[B3LYP-D4/C-PCM with no outer waters] monoanion [PtCl(OH)2(H2O)]⁻ in water solution, four-coordinate square planar, total spin 0: O–H distance for the bond involving the most positive hydrogen atom = 0.973 angstrom, ZPE correction = 136.3 kJ/mol, co-ordination number of the platinum centre = 4
[B3LYP-D4/C-PCM with no outer waters] aqueous [Cr(C2H3N3)2(H2O)4]³⁺ ion, octahedral, quartet, ligand bound by 2 ring N, protonated at ring N ×2; ligand, in any protonation state: 1,2,4-triazole: O–H distance for the bond involving the most positive hydrogen atom = 0.974 angstrom, ZPE correction = 594.8 kJ/mol, co-ordination number of the chromium centre = 6
[B3LYP-D4/C-PCM with no outer waters] aqueous [Hg(C2H7NO)(OH)]⁺, distorted T-shaped, singlet, ligand bound by 1 alcohol OH and 1 amine N, protonated at coordinated alcohol O; ligand, in any protonation state: ethanolamine: O–H distance for the bond involving the most positive hydrogen atom = 0.969 angstrom, ZPE correction = 298.9 kJ/mol, co-ordination number of the mercury centre = 3
[B3LYP-D4/C-PCM with no outer waters] [TeO(C2H5NO2)(OH)2](aq), seesaw, singlet, ligand bound by 1 carboxyl O, protonated at amine N; ligand, in any protonation state: glycinate: O–H distance for the bond involving the most positive hydrogen atom = 0.975 angstrom, ZPE correction = 290.5 kJ/mol, co-ordination number of the tellurium centre = 4
[B3LYP-D4/C-PCM with no outer waters] [Sr(C3H2O4)(H2O)7](aq), square antiprismatic, singlet, ligand bound by 1 carboxyl O; ligand, in any protonation state: malonate: O–H distance for the bond involving the most positive hydrogen atom = 0.970 angstrom, ZPE correction = 575.8 kJ/mol, co-ordination number of the strontium centre = 8
[B3LYP-D4/C-PCM with no outer waters] [MoO(H3SiO4)(OH)2(H2O)2](aq), distorted octahedral, doublet, ligand bound by 1 O, protonated at O ×3; ligand, in any protonation state: silicate: O–H distance for the bond involving the most positive hydrogen atom = 0.972 angstrom, ZPE correction = 334.1 kJ/mol, co-ordination number of the molybdenum centre = 6
[B3LYP-D4/C-PCM with no outer waters] [Mo(C4H3O6)(OH)(H2O)2](aq), octahedral, triplet, ligand bound by 1 alcohol O and 2 carboxyl O, protonated at alcohol O; ligand, in any protonation state: L-tartrate: O–H distance for the bond involving the most positive hydrogen atom = 0.974 angstrom, ZPE correction = 376.0 kJ/mol, co-ordination number of the molybdenum centre = 6
[B3LYP-D4/C-PCM with no outer waters] aqueous-phase [Ti(C3H2O4)(H2O)4]+, octahedral, doublet, ligand bound by 2 carboxyl O; ligand, in any protonation state: malonate: O–H distance for the bond involving the most positive hydrogen atom = 0.972 angstrom, ZPE correction = 399.1 kJ/mol, co-ordination number of the titanium centre = 6